Computed values

compound & symmetry & functional & result \\
\hline
Pd$_{6}$ZnSb$_{2}$ & P$\bar{6}$2m & r2SCAN meta-GGA & Pd–Zn nearest-neighbor distance 2.54 Å; Pd–Sb nearest-neighbor distance 2.62 Å \\
yttrium dialuminide (YAl$_{2}$) & P6$_{3}$/mmc & r2SCAN meta-GGA & volume 20.2 Å^3/atom \\